First-principles data

We ran DFT-PBEsol on a Cd-for-Mn substitution (site 1 of 2) in Mn<sub>2</sub>Ti<sub>3</sub> in P4/mmm (1 in 16) and found that its average DOS within approximately ±0.4 eV of the Fermi level is 1.184 states/eV per atom, its spin polarisation in the vicinity of the Fermi level is -14.46 %, its total spin magnetic moment of the cell is 3.591 μB and its maximum atom-resolved spin moment is 0.666 μB. We ran AM05 on neutral Bi on the Cr site in CrBiF<sub>6</sub> in R-3 (32-atom cell, from the pure elements) (remark: doubtful: it includes the strain energy of another functional's geometry) and found that its energy of formation is 1.61 eV. When the (11-20) surface of YScCTe in P63mc (7.3 Å film) is calculated with GAM (remark: doubtful: it includes the strain energy of another functional's geometry), the γ<sub>surf</sub> is 0.63 J m-2. We ran optPBE-vdW on a Zn-for-Fe substitution in FeMnSi<sub>2</sub> in P4/mmm (1 in 8) (remark: doubtful: it includes the strain energy of another functional's geometry) and found that its energy of substitution is 2.20 eV. When Ni<sub>5</sub>Pd<sub>2</sub>Fe in Pbam is calculated with DFT-HSE06 (remark: doubtful: the cells may be in different spin or electronic states, so their differences needn't come from the stated change), the average DOS within approximately ±0.4 eV of the Fermi level is 0.331 states/eV per atom and the spin polarisation in the vicinity of the Fermi level is -44.22 %. When the (100) surface of matlockite-type BaFCl in P4/nmm (8.7 Å film) is calculated with DFT-HSE06, the valence band maximum below the vacuum level is 7.19 eV. We ran DFT-HSE06 on a neutral Rh vacancy defect in RhMnCaP<sub>2</sub> in I-4m2 (25-atom cell) and found that its average DOS within approximately ±0.4 eV of the Fermi level is 0.304 states/eV per atom. When a Ga-for-Pb substitution in PbUO<sub>4</sub> in Pbcm (1 in 4) is calculated with DFT-HSE06, the calculated energy of the lowest unoccupied state relative to the highest occupied state is 1.668 eV, the total spin magnetic moment of the cell is 1 μB and the maximum atom-resolved spin moment is 0.540 μB. We ran DFT-HSE06 on a neutral native Hf interstitial in Sn<sub>2</sub>HfGeO<sub>8</sub> in Cm (36-atom cell) and found that its largest host-atom relaxation distance is 3.296 Å. We ran DFT-r2SCAN on a (1 0 0) slab of SnCu<sub>2</sub>Au<sub>2</sub> in P4/mbm (13.8 Å film) and found that its average DOS within approximately ±0.2 eV of the Fermi level is 0.319 states/eV per atom. When a neutral Tl vacancy defect in TlCs<sub>2</sub>Cl<sub>5</sub> in I4mm (32-atom cell, from the pure elements) is calculated with DFT-PBEsol, the energy of formation is 3.67 eV. When neutral Pd on the Bi site in PdBi<sub>2</sub> in Pa-3 (24-atom cell) is calculated with DFT-r2SCAN, the mean outward displacement of first-shell atoms from the defect site is -0.215 Å and the largest host-atom relaxation distance is 0.931 Å. When an In-for-Ga substitution in GaRh<sub>6</sub>Mn in Pmmm (1 in 4) is calculated with PET-OMat-S (machine-learned potential), the energy of substitution is 0.80 eV. When a (0 0 1) slab of VTiGe in I4/mmm (20.8 Å film) is calculated with optB88-vdW, the electron work function is 3.73 eV. When a Sn-for-W substitution in WMnN<sub>2</sub> in P6<sub>3</sub>/mmc (1 in 8) is calculated with optPBE-vdW, the average DOS within approximately ±0.4 eV of the Fermi level is 0.451 states/eV per atom, the spin polarisation in the vicinity of the Fermi level is -16.68 % and the maximum atom-resolved spin moment is 2.147 μB. We ran optB86b-vdW on a neutral Ga vacancy defect in AlGaBa in P4/nmm (24-atom cell, from the pure elements) (remark: doubtful: it includes the strain energy of another functional's geometry) and found that its energy of formation is 2.05 eV. When a (1 0 0) slab of Ga<sub>2</sub>ZnCuLa in I-4m2 (4.3 Å film) is calculated with DFT-r2SCAN, the average DOS within approximately ±0.2 eV of the Fermi level is 0.792 states/eV per atom. We ran rev-vdW-DF2 on a Hf-for-Nb substitution in PdNb<sub>2</sub>Si<sub>2</sub> in P4/mbm (1 in 12) (remark: doubtful: it includes the strain energy of another functional's geometry) and found that its energy of substitution is -0.78 eV. We ran PBEsol+D3(BJ) on ZnCd<sub>4</sub>Se<sub>2</sub>S<sub>3</sub> in P1 (remark: doubtful: it includes the strain energy of another functional's geometry) and found that its energy relative to the composition-weighted average of Cd<sub>4</sub>ZnS<sub>5</sub> and Cd<sub>4</sub>ZnSe<sub>5</sub> in their I-4 forms is 0.999 meV/atom. When an isolated sheet of Co<sub>2</sub>Te<sub>2</sub>ClBr in Pmm2 (1 layer) is calculated with PBEsol+SOC, the net magnetic moment μ is 0.00 Bohr magnetons per atom. When Sc<sub>2</sub>BiY<sub>5</sub>O<sub>12</sub> in P1 is calculated with DFT-r2SCAN, the effective mass of electrons is 1.62 m_e. When a slab cut parallel to the (001) plane of ordered Mg<sub>0.2</sub>Cd<sub>0.8</sub>O (about 9 Å thick) is calculated with DFT-PBEsol, the CBM depth below vacuum is 4.63 eV. When a (11-20) slab of KClF<sub>2</sub> in R-3m (13.0 Å film) is calculated with r2SCAN+D3(BJ)-ATM, the γ<sub>surf</sub> is 0.23 J m-2. When a neutral Rb interstitial in RbAgSiF6 in P312 (27-atom cell, from the pure elements) is calculated with DFT-HSE06 (remark: doubtful: it includes the strain energy of another functional's geometry), the energy of formation is 0.08 eV. We ran DFT-r2SCAN on Tl<sub>3</sub>AsSe<sub>3</sub> (thallium arsenic selenide) in R3m and found that its calculated E<sub>g</sub> is 1.00 eV. In the lab, it shows a band gap of 1.3 eV. We ran MACE-MPA-0 (machine-learned potential) on VNb<sub>2</sub>TaN<sub>4</sub> in P3m1 and found that its bulk modulus K is 327 GPa. We ran r2SCAN+D3(BJ)-ATM on an As-for-Se substitution (next to 3 Ta) in MoTaS<sub>3</sub>Se in P3m1 (1 in 6) and found that its average DOS within approximately ±0.4 eV of the Fermi level is 0.360 states/eV per atom. When a neutral In vacancy defect (site 1 of 5) in GaIn<sub>5</sub>As<sub>3</sub>Sb<sub>3</sub> in Cm (36-atom cell, from the pure elements) is calculated with DFT-PBEsol (remark: doubtful), the energy of formation is 2.09 eV. When V substituting for Nb (site 2 of 2) in Ta2Nb3CN4 in P-6m2 (1 in 12) is calculated with DFT-HSE06, the average DOS within approximately ±0.4 eV of the Fermi level is 0.237 states/eV per atom. We ran DFT (LDA) on a P-for-S substitution (next to 2 Cr and 1 Sb) in CrSbS<sub>3</sub> (chromium antimony trisulfide) in Pnma (1 in 24) (remark: doubtful: it includes the strain energy of another functional's geometry) and found that its energy of substitution is 1.52 eV. We ran DFT-PBEsol on P substituting for O (3-fold site) in LiH3O2 in C2/m (1 in 16) and found that its total spin magnetic moment of the cell is 1 μB and its maximum atom-resolved spin moment is 0.945 μB. We ran DFT-PBEsol on a (1 1 0) slab of TaTi<sub>8</sub> in I4/mmm (18.4 Å film) and found that its calculated E<sub>g</sub> is 0.00 eV.